First-principles data

formula; symmetry; functional; average partial charge on calcium by Bader partitioning [e]; average partial charge on uranium by Bader partitioning [e]; average partial charge on oxygen by Bader partitioning [e]
Ca4U2O9; P-3c1; r²SCAN+U; 1.59; 2.77; -1.32